Calculated properties

At the HSE06+BSE level, cubic cesium sodium aluminum fluoride Cs2NaAlF6 (Fm-3m, No. 225) shows a binding energy Eb of the lowest-energy direct exciton of 1.332 eV, an excitation energy of the lowest-lying bright excitonic state of 8.041 eV and a refractive index at 589 nm including excitonic effects of 1.565.
At the HSE06+BSE level, InAlMo2O8 (P-3m1) shows a binding energy Eb of the lowest-energy direct exciton of 1.185 eV, an excitation energy of the lowest-lying bright excitonic state of 3.140 eV and a refractive index at 589 nm including excitonic effects of 2.172.
According to G0W0+BSE, SrCaMo2O8 (I-4) has a binding energy Eb of the lowest-energy direct exciton of 1.628 eV, an excitation energy of the lowest-lying bright excitonic state of 4.514 eV and a refractive index at 589 nm including excitonic effects of 2.003.
As measured, unstrained O2Si (α-quartz, P3121) has an exciton binding energy of 0.6 eV (single crystal, approximate, absorption edge minus first exciton peak) and a refractive index of 1.5442 (at 589.2 nm). At the HSE06+BSE level, orthorhombic tridymite (O2Si) (C2221, No. 20) (ε_biax = -1% in the (001) plane) shows a binding energy Eb of the lowest-energy direct exciton of 1.351 eV and a refractive index at 589 nm including excitonic effects of 1.546.
According to HSE06+BSE, rhombohedral CCdN2 (R-3m, No. 166) (ε_biax = +0.8% in the (11-20) plane) has a binding energy Eb of the lowest-energy direct exciton of 0.417 eV and a refractive index at 589 nm including excitonic effects of 2.142.
At the HSE06+BSE level, tetragonal GeMoO8Y2 (I-4, No. 82) shows a binding energy Eb of the lowest-energy direct exciton of 1.090 eV, an excitation energy of the lowest-lying bright excitonic state of 3.078 eV and a refractive index at 589 nm including excitonic effects of 2.130.
Experiment gives GaO4P (quartz type, P3121) a refractive index of 1.603 (at 589 nm). At the HSE06+BSE level, low-cristobalite GaO4P shows a binding energy Eb of the lowest-energy direct exciton of 1.136 eV and a refractive index at 589 nm including excitonic effects of 1.642.
At the G0W0+BSE level, rhombohedral cesium thallium fluoride Cs3TlF4 (R3m, No. 160) (ε_biax = +1% in the (0001) plane) shows a binding energy Eb of the lowest-energy direct exciton of 1.635 eV, an excitation energy of the lowest-lying bright excitonic state of 5.685 eV and a refractive index at 589 nm including excitonic effects of 1.658.